Calculated properties

- LaY2P in R-3m: r2SCAN+rVV10 Drude plasma frequency 1.96 eV, √⟨v_F²⟩ 1.91 ×10⁵ m/s, product of resistivity and mean free path 27.5 ×10⁻¹⁶ Ω m², ωp,min 1.52 eV, ħω_p (max) 2.15 eV, resistivity × MFP along the best axis 24.0 ×10⁻¹⁶ Ω m²
- cubic Zn₂AgIr in Fm3̄m: r²SCAN Drude plasma frequency 7.22 eV, √⟨v_F²⟩ 9.47 ×10⁵ m/s, product of resistivity and mean free path 9.35 ×10⁻¹⁶ Ω m²
- tetragonal ZnPt₆Rh in P4/mmm: r²SCAN Drude plasma frequency 5.75 eV, √⟨v_F²⟩ 4.11 ×10⁵ m/s, product of resistivity and mean free path 7.20 ×10⁻¹⁶ Ω m², ωp,min 5.68 eV, ħω_p (max) 5.79 eV, resistivity × MFP along the best axis 7.14 ×10⁻¹⁶ Ω m²
- tetragonal ZnHfSc₂N in P4/mmm: r²SCAN Drude plasma frequency 3.25 eV, √⟨v_F²⟩ 4.27 ×10⁵ m/s, product of resistivity and mean free path 20.2 ×10⁻¹⁶ Ω m², ωp,min 2.92 eV, ħω_p (max) 3.82 eV, resistivity × MFP along the best axis 15.3 ×10⁻¹⁶ Ω m²
- tetragonal GaZn₂Rh₃ in P4/mmm: r²SCAN Drude plasma frequency 6.14 eV, √⟨v_F²⟩ 7.59 ×10⁵ m/s, product of resistivity and mean free path 10.3 ×10⁻¹⁶ Ω m², ωp,min 5.65 eV, ħω_p (max) 6.37 eV, resistivity × MFP along the best axis 9.39 ×10⁻¹⁶ Ω m²
- Mg8Pd2Ga in Cm: r²SCAN Drude plasma frequency 5.08 eV, √⟨v_F²⟩ 8.23 ×10⁵ m/s, product of resistivity and mean free path 16.6 ×10⁻¹⁶ Ω m², ωp,min 4.26 eV, ħω_p (max) 5.50 eV, resistivity × MFP along the best axis 14.1 ×10⁻¹⁶ Ω m²
- orthorhombic MoP in Pnma: r²SCAN Drude plasma frequency 3.44 eV, √⟨v_F²⟩ 3.76 ×10⁵ m/s, product of resistivity and mean free path 16.4 ×10⁻¹⁶ Ω m², ωp,min 2.63 eV, ħω_p (max) 3.96 eV, resistivity × MFP along the best axis 12.6 ×10⁻¹⁶ Ω m²
- orthorhombic Ru₆CrSc₅ in Immm: r²SCAN Drude plasma frequency 5.03 eV, √⟨v_F²⟩ 5.19 ×10⁵ m/s, product of resistivity and mean free path 11.5 ×10⁻¹⁶ Ω m², ωp,min 4.73 eV, ħω_p (max) 5.50 eV, resistivity × MFP along the best axis 9.71 ×10⁻¹⁶ Ω m²
- monoclinic SnSrSi in C2/m: r²SCAN Drude plasma frequency 1.66 eV, √⟨v_F²⟩ 4.58 ×10⁵ m/s, product of resistivity and mean free path 87.7 ×10⁻¹⁶ Ω m², ωp,min 1.24 eV, ħω_p (max) 2.17 eV, resistivity × MFP along the best axis 58.0 ×10⁻¹⁶ Ω m²
- rhombohedral Sn₄Pt₂Ru in R3̄m: r²SCAN Drude plasma frequency 5.18 eV, √⟨v_F²⟩ 7.03 ×10⁵ m/s, product of resistivity and mean free path 13.9 ×10⁻¹⁶ Ω m², ωp,min 3.59 eV, ħω_p (max) 5.81 eV, resistivity × MFP along the best axis 11.0 ×10⁻¹⁶ Ω m²
- NiPd6Al in Cmmm: r²SCAN Drude plasma frequency 3.41 eV, √⟨v_F²⟩ 3.45 ×10⁵ m/s, product of resistivity and mean free path 16.8 ×10⁻¹⁶ Ω m², ωp,min 2.72 eV, ħω_p (max) 3.74 eV, resistivity × MFP along the best axis 13.9 ×10⁻¹⁶ Ω m²
- tetragonal Zn₇MgCa₂ in P4̄m2: r²SCAN Drude plasma frequency 6.61 eV, √⟨v_F²⟩ 8.45 ×10⁵ m/s, product of resistivity and mean free path 9.90 ×10⁻¹⁶ Ω m², ωp,min 6.13 eV, ħω_p (max) 6.84 eV, resistivity × MFP along the best axis 8.97 ×10⁻¹⁶ Ω m²
- AgPtTe4 in C2/m: r2SCAN+rVV10 Drude plasma frequency 4.41 eV, √⟨v_F²⟩ 6.68 ×10⁵ m/s, product of resistivity and mean free path 18.2 ×10⁻¹⁶ Ω m², ωp,min 3.88 eV, ħω_p (max) 4.82 eV, resistivity × MFP along the best axis 16.0 ×10⁻¹⁶ Ω m²
- orthorhombic Pt₂Mg₃La in Immm: r²SCAN Drude plasma frequency 3.58 eV, √⟨v_F²⟩ 5.13 ×10⁵ m/s, product of resistivity and mean free path 21.5 ×10⁻¹⁶ Ω m², ωp,min 2.64 eV, ħω_p (max) 4.38 eV, resistivity × MFP along the best axis 14.3 ×10⁻¹⁶ Ω m²
- tetragonal ZnPtHf₂ in P4/mmm: r²SCAN Drude plasma frequency 4.75 eV, √⟨v_F²⟩ 4.88 ×10⁵ m/s, product of resistivity and mean free path 11.0 ×10⁻¹⁶ Ω m², ωp,min 4.39 eV, ħω_p (max) 4.93 eV, resistivity × MFP along the best axis 10.2 ×10⁻¹⁶ Ω m²
- CaPt5B2 in Immm: r²SCAN Drude plasma frequency 4.71 eV, √⟨v_F²⟩ 6.39 ×10⁵ m/s, product of resistivity and mean free path 16.0 ×10⁻¹⁶ Ω m², ωp,min 4.05 eV, ħω_p (max) 5.33 eV, resistivity × MFP along the best axis 13.6 ×10⁻¹⁶ Ω m²